hydrogen interstitial (H_i) in amorphous Sn-Zn oxide with Sn:Zn = 1:1, 155-atom sample no. 6; r²SCAN (remark: a learned potential made the glass; not checked against measurements); mean relative energy of all O-site configurations vs. the lowest-energy structure found, charge +1: 0.88 eV; site-to-site energy standard deviation over all O sites, charge +1: 0.33 eV
O vacancy in amorphous In–Zn–O with a cation ratio In:Zn of 1:3, 153-atom sample no. 1; r²SCAN (remark: a learned potential made the glass; not checked against measurements); all-O-site mean energy relative to the global minimum found, q = +2, each site only locally optimized: 1.61 eV